{"formula": "LiF(100)", "case": "ligand transfer F* + Al(C2H5)3 → C2H5* + AlF(C2H5)2, which hands C2H5 to a top Li atom (originally bonded to 5 F), 1.18 nm² cell", "xc": "r2SCAN+rVV10", "product-state length of the new C-Li bond [Å]": 2.38}